Calculated properties

trigonal Rb3P7 (trirubidium heptaphosphide) [P-3, #147] by r2SCAN+rVV10 => crystallographic density Dx 2.41 g/cm^3, energy above the convex hull of competing phases 22 meV/atom, cohesive energy per atom 3.23 eV/atom
monoclinic manganese vanadium oxide Mn3V2O10 [C2/m, #12] by r2SCAN+rVV10 => crystallographic density Dx 3.51 g/cm^3, energy above the convex hull of competing phases 147 meV/atom, cohesive energy per atom 5.44 eV/atom
cubic LiIrSn2 intermetallic [Fm-3m, #225] by optB86b-vdW => crystallographic density Dx 10.26 g/cm^3, energy above the convex hull of competing phases 74 meV/atom, DOS at the Fermi level 0.37 per eV per atom
B2 NiAl [Pm-3m] by r2SCAN meta-GGA => crystallographic density Dx 6.08 g/cm^3, energy above the convex hull of competing phases -56 meV/atom, cohesive energy per atom 4.79 eV/atom, DOS at the Fermi level 0.40 per eV per atom; vs experiment: density = 5.86 g/cm³
cubic YScMg6 intermetallic [P-43m, #215] by r2SCAN meta-GGA => crystallographic density Dx 2.38 g/cm^3, energy above the convex hull of competing phases 78 meV/atom, cohesive energy per atom 2.29 eV/atom, DOS at the Fermi level 0.66 per eV per atom
rhombohedral iridium silicide Ir7Si4 [R-3m, #166] by r2SCAN meta-GGA => crystallographic density Dx 15.24 g/cm^3, energy above the convex hull of competing phases 14 meV/atom, cohesive energy per atom 6.84 eV/atom, DOS at the Fermi level 0.57 per eV per atom
orthorhombic lanthanum copper oxide La10Cu7O22 [Cmmm, #65] by r2SCAN+U+rVV10 => crystallographic density Dx 7.02 g/cm^3, energy above the convex hull of competing phases 48 meV/atom
monoclinic bismuth magnesium oxide Bi2MgO4 [C2/m, #12] by r2SCAN meta-GGA => crystallographic density Dx 7.99 g/cm^3, energy above the convex hull of competing phases 49 meV/atom, cohesive energy per atom 4.24 eV/atom
monoclinic lithium copper oxide LiCuO2 [C2/m, #12] by r2SCAN meta-GGA => crystallographic density Dx 4.58 g/cm^3, energy above the convex hull of competing phases 26 meV/atom, cohesive energy per atom 4.04 eV/atom
tetragonal Au1 Ca1 Co1 Pt4 Sn1 [P4/mmm, #123] by r2SCAN meta-GGA => crystallographic density Dx 14.98 g/cm^3, energy above the convex hull of competing phases 94 meV/atom, cohesive energy per atom 5.01 eV/atom, DOS at the Fermi level 0.33 per eV per atom
Ba24UMo7O48 [P-1] by r2SCANh => crystallographic density Dx 6.09 g/cm^3, energy above the convex hull of competing phases 23 meV/atom
Ba9As2Se6 [Pnnm] by r2SCAN meta-GGA => crystallographic density Dx 4.77 g/cm^3, cohesive energy per atom 4.37 eV/atom